DFT results

Within rev-vdW-DF2, the band of the antisymmetric O-C stretch of CH bonded to two O (one mode per cell) at the reacting site after the step O-HfCl3* + HCOOH → O-HfCl2(O2CH)* + HCl (earlier: HfCl4 binds at O-H and loses Cl as HCl) on hydroxylated (101) face of α-cristobalite SiO2 with 4.9 OH nm⁻² present as single silanols (1.6 nm² cell) (remark: the product may have lower forms) is found to have a mean length of the stretching bonds of 1.263 Å.